Calculated properties

L10 FeNi (P4/mmm), +2% biaxial strain in the (001) plane / PBEsol / strain normal to the (001) plane: -1.982 %
monoclinic CdPbSe2 (Cm, No. 8), on the lattice of PbZnSe2 / HSE06@PBE / calculated band gap: 0.4 eV
rhombohedral Cd6As3Sb (R-3m, No. 166) / MACE-MPA-0 (machine-learned potential) / volume: 28 Å³/atom
orthorhombic FeVCaO4 (Pnma, No. 62) / r²SCAN / net moment: 0.0 μB/atom